Calculated properties

| formula | space group | case | theory | remark | work function Φ [eV] |
|---|---|---|---|---|---|
| CaCo2Sn2 | I4/mmm | (101) surface, 3.9 Å film | WC | doubtful | 4.2 |